Q: What does ωB97M-V//ωB97X-D3(BJ) give for gaseous AlCl3(thf) (name: trichloro(tetrahydrofuran)aluminium) (remark: the ion is at best metastable)?
A: The Al 3s AO contribution to the excess-electron MO (fragmented anion) is 37 %, the Al 3p AO contribution to the excess-electron MO (fragmented anion) is 32 %, the Cl 3p AO contribution to the excess-electron MO (fragmented anion) is 24 %, the fraction of the fragmented anion's excess-electron orbital lying outside the occupied free-atom shells is 6 % and the ⟨r²⟩^(1/2) of the extra electron's orbital in the dissociated anion is 2.0 Å.

Q: What does ωB97M-V//ωB97X-D3(BJ) give for gaseous AlCl2(PH3) (name: dichloro(phosphine)aluminium)?
A: The Al 3s AO contribution to the excess-electron MO (fragmented anion) is 53 %, the Cl 3p AO contribution to the excess-electron MO (fragmented anion) is 23 %, the Al 3p AO contribution to the excess-electron MO (fragmented anion) is 18 %, the fraction of the fragmented anion's excess-electron orbital lying outside the occupied free-atom shells is 5 % and the ⟨r²⟩^(1/2) of the extra electron's orbital in the dissociated anion is 2.0 Å.